Computed values

Compound & Space group & System & Method & Result \\
\hline
RbScIn$_{2}$Cl$_{6}$ & R3, #146 & Pb-on-In substitution (Pb$_\text{In}$) (site 2 of 2), substituted fraction x = 1/6 & DFT (PBEsol) & a 7.636 Å; lattice parameter c 18.62 Å; average bond length at the dopant site (6 nearest neighbors) 3.282 Å; lattice volume change on a per-atom basis -0.672 % \\
Mg$_{6}$Cd$_{15}$Sb$_{2}$Te$_{19}$ & Cm, #8 & dopants close together & DFT (r2SCAN) & a 8.029 Å; lattice parameter b 13.94 Å; lattice parameter c 25.90 Å; shortest Sb–Sb distance 3.013 Å \\